Calculated properties

Formula & Symmetry & System & Method & Remark & Result \\
\hline
K$_3$Tl$_3$H$_4$F$_2$ & C2, monoclinic & - & PBEsol & without LO-TO splitting & top optical phonon 833 cm⁻¹ \\
Y$_3$Ir$_2$AgIn$_3$ & P-62m, hexagonal & at 4 GPa & r²SCAN & - & change in volume -3.538 % \\
Sr2CdGeN & P21/m & -1% biaxial strain in the (001) plane & vdW-DF2 & - & density of states within about 0.2 eV of the Fermi level 0.455 states/eV per atom \\
FeRu$_4$In$_5$ & P4/mmm, tetragonal & at 5 GPa & MS-PBEl & - & net moment 0.27 μB per atom \\
K2BrI & P4/mmm & - & r²SCAN & - & energy of formation -1.93 eV per atom \\
MnAu$_3$In & P2$_1$/m, monoclinic & - & SevenNet-0 (machine-learned potential) & without LO-TO splitting & top optical phonon 149 cm⁻¹ \\
Fe$_3$MnSi$_4$ & R3, rhombohedral & - & r²SCAN & - & volume 11.1 Å³ per atom \\
CsCl-type cesium bromide & Pm-3m, cubic & - & WC & doubtful & hole mass (harmonic mean over directions) 1.326 m_e \\
CrGaB$_2$O$_6$ & R-3, rhombohedral & +0.75% uniaxial strain along [0001] & PET-OMat-S (machine-learned potential) & - & volume 9.0 Å³ per atom \\
carbon disulfide (CS$_2$) & Cmce, orthorhombic & at 3 GPa & r2SCAN+D3(BJ) & - & volume 20.7 Å³ per atom \\
ordered Ba$_{0.5}$Sr$_{0.5}$Mn$_2$O$_4$ & P-31m, trigonal & - & r²SCAN & - & density 4.526 g/cm³; mean distance to the nearest neighbour 1.987 Å; lattice constant a 5.524 Å; lattice constant c 7.950 Å; mean distance from the Mn site to its 4 nearest neighbours 1.876 Å \\
MgCoCuZn & Pmmm, orthorhombic & - & optPBE-vdW & - & volume 13.4 Å³ per atom \\
BeAg2GeS4 & I-42m & - & r²SCAN & - & density 4.479 g/cm³; mean distance to the nearest neighbour 2.257 Å; lattice constant a 5.066 Å; lattice constant c 12.29 Å; mean distance from the Ge site to its 4 nearest neighbours 2.244 Å \\
RaPtCl6 & R-3m & +1.5% biaxial strain in the (0001) plane & SG4 & - & calculated band gap 1.63 eV \\
zinc-blende ZnSe & F-43m & started as R3m & r2SCAN-L & - & energy relative to the rocksalt structure -307.9 meV/atom \\
C$_2$H$_6$Hg & P2$_1$/c, monoclinic & - & rVV10 & doubtful & hole mass (harmonic mean over directions) 2.102 m_e \\
InSbS3 & Cmc21 & - & HSE06+D3 & - & calculated smallest direct gap 1.893 eV \\
Ti8SnGeN4O2 & Imm2 & -3.6% biaxial strain in the (001) plane & HSE06 & - & calculated band gap 0.00 eV \\
Pb$_4$SO$_3$ & P-43m, cubic & - & HSE06 & - & calculated smallest direct gap 0.642 eV \\
Ta2MnS2Se4 & P3m1 & spins alternating (10-10) planes & HSE06 & - & net moment 0.00 μB per atom \\
Cs$_2$Cu$_2$HfSe$_4$ & C2, monoclinic & - & HSE06 & - & energy relative to the C222 order with 100% unlike pairs 134.6 meV/atom \\
ordered PbS$_{0.5}$Te$_{0.5}$ & R-3m, rhombohedral & - & r²SCAN & - & calculated smallest direct gap 0.912 eV \\
Li$_2$MnCl$_4$ & I-42m, tetragonal & +2.4% biaxial strain in the (001) plane & LDA & - & largest spin moment on one atom 4.158 μB; magnetocrystalline anisotropy (positive for an easy axis) 0.000 meV/atom; magnetocrystalline anisotropy per volume (positive for an easy axis) -0.003 MJ/m³; orbital moment of the most magnetic element 0.007 μB; energy relative to the unstrained cell 0.521 meV/atom; mean in-plane stress, positive in tension 0.243 GPa \\
FeCoNi$_2$B$_4$ & Pm, monoclinic & - & LDA & - & density of states within about 0.2 eV of the Fermi level 0.432 states/eV per atom \\